Calculated properties

| Compound | Space group | Case | Functional | Specific surface energy [J m⁻²] |
|---|---|---|---|---|
| Ir2HfY | P4/mmm, No. 123 | (1 1 0)-oriented surface, 4.5 Å thick | PET-OMAD-S (machine-learned potential) | 1.49 |
| RuEu2H6 | Fm-3m, No. 225 | (1 1 0)-oriented surface, 5.2 Å thick | DFT-PBEsol | 0.78 |